B5AlSb6 (#8)
functional: HSE06@PBE
calculated bandgap energy: 0.67 eV

spinel tritin tetranitride (#227), P = 6 GPa
functional: GLLB-SC
calculated bandgap energy: 1.78 eV
experiment: Sn3N4 (γ, spinel, Fd-3m) at ambient pressure: band gap = 1.6 eV (direct, approximate)

Zr3NbTi4Si8 (#25), +1.6% biaxial strain parallel to (010)
functional: PET-MAD-S 1.6 (machine-learned potential)
ΔE vs. the undeformed cell: 4.302 meV/atom
mean in-plane stress σ∥ (positive = tensile): 2.593 GPa

Zr3Ge3N8 (#146)
functional: PBE
remark: doubtful: it includes the strain energy of another functional's geometry
E_f: -0.57 eV per atom